| Crystal | Symmetry | Functional | Result |
|---|---|---|---|
| LaAgMo₂O₈ | No. 164 | r2SCAN | energy above hull 100 meV/atom; cohesive energy 5.65 eV/atom; density 4.37 g/cm³ |
| V₈C₂N | No. 12 | r2SCAN | plasma frequency 3.05 eV; rms Fermi velocity 2.64 ×10⁵ m/s; resistivity times mean free path 14.7 ×10⁻¹⁶ Ω m²; lowest plasma frequency 2.77 eV; highest plasma frequency 3.30 eV; resistivity times mean free path along best axis 12.5 ×10⁻¹⁶ Ω m² |
| CuInAl₄Se₈ | No. 5 | HSE06 | calculated band gap 1.74 eV |
| FrEuCl₃ | No. 140 | r²SCAN+rVV10 | sizes of spin moments (with spin-orbit coupling, Eu) 6.82 μB; net spin moment (with spin-orbit coupling) 6.98 μB per formula unit |
| ZrSb | No. 194 | r²SCAN+rVV10 | plasma frequency 2.50 eV; rms Fermi velocity 3.86 ×10⁵ m/s; resistivity times mean free path 31.9 ×10⁻¹⁶ Ω m²; lowest plasma frequency 2.04 eV; highest plasma frequency 2.71 eV; resistivity times mean free path along best axis 28.3 ×10⁻¹⁶ Ω m² |
| Zn(O₂)F₂ | No. 13 | r²SCAN+rVV10 | electron effective mass 13.00 electron masses |
| SrLaY2S4 | P2/m | r2SCAN | wavelength (dip in reflectance) 410 nm; reflectance (dip in reflectance) 3 % |
| C₁₃H₁₀Br₂N₂O | No. 18 | HSE06 | calculated band gap 4.52 eV |
| K2NbBr6 | I4/mmm | r²SCAN+rVV10 shifted to the HSE06 gap | refractive index at 589 nm (across c) 2.01; refractive index at 589 nm (along c) 2.17 |
| CsMoH₂Cl₈ | No. 2 | r²SCAN+U+rVV10 | electron density of states mass 6.2 m_e; effective density of conduction states at 300 K 3.9e+20 per cm³; distance to the next conduction band of its spin 0.04 eV; hole mass 10 m_e; hole density of states mass 7.8 m_e; effective density of valence states at 300 K 5.5e+20 per cm³ |
| Tl₃La₂AcS₆ | No. 12 | r²SCAN+rVV10 | electrons per atom (filled shells, Ac 6d) 1.8; electrons per atom (filled shells, Ac 5f) 0.5; band centre from the valence band top (filled shells, Ac 5f) -3.11 eV; electrons per atom (filled shells, S 3p) 4.7; band centre from the valence band top (filled shells, S 3p) -1.98 eV |
| LiLa₂Rh₄P₃ | No. 115 | r2SCAN | absorption of a small sphere in water (400 to 700 nm) 13 μm²/μm³; absorption of a small sphere in water (700 to 1350 nm) 5.1 μm²/μm³ |